First-principles data

delafossite CuAlO2 [R-3m] (gap: HSE06, wavelength: 589, thickness: 500) was studied in r²SCAN with independent particles and HSE06's gap, at 589 nm, where its refractive index at 589 nm, if that lies below the direct gap equals 2.24 and its birefringence at 589 nm, if that lies below the direct gap equals 0.367.
rock-salt BaS [Fm-3m] (gap: HSE06, wavelength: 589, thickness: 500) was studied in r²SCAN with independent particles and HSE06's gap, at 589 nm, where its refractive index at 589 nm, if that lies below the direct gap equals 2.18 and its birefringence at 589 nm, if that lies below the direct gap equals 0.000.
tetragonal LiYF$_{4}$ (gap: HSE06, wavelength: 589, thickness: 500) was studied in r²SCAN with independent particles and HSE06's gap, at 589 nm, where its refractive index at 589 nm, if that lies below the direct gap equals 1.49 and its birefringence at 589 nm, if that lies below the direct gap equals 0.013.
Tb$_{2}$HfN$_{2}$S$_{2}$ [#64] (gap: HSE06, wavelength: 589, thickness: 500) was studied in r²SCAN with independent particles and HSE06's gap, at 589 nm (remark: 4f levels left out), where its refractive index at 589 nm, if that lies below the direct gap equals 2.81 and its birefringence at 589 nm, if that lies below the direct gap equals 0.090.